Computed values

Compound	Space group	Theory	Result	measured
Pd2Se2S	No. 59	r²SCAN+rVV10	crystal density 6.04 g/cm3; ΔE vs. competing phases 75 meV atom⁻¹; cohesive energy per atom 3.78 eV per atom	-
titanium disulfide	No. 166	r²SCAN+D4	crystal density 3.08 g/cm3; ΔE vs. competing phases 8 meV atom⁻¹	TiS2 (C6, P-3m1): density 3.27 g/cm³
Zn5Ga12O2N14	No. 44	HSEsol	crystal density 5.43 g/cm3; ΔE vs. competing phases 89 meV atom⁻¹	-
MgCd2GeTe2Se2	No. 156	r²SCAN+rVV10	crystal density 5.28 g/cm3; ΔE vs. competing phases 39 meV atom⁻¹; cohesive energy per atom 3.03 eV per atom	-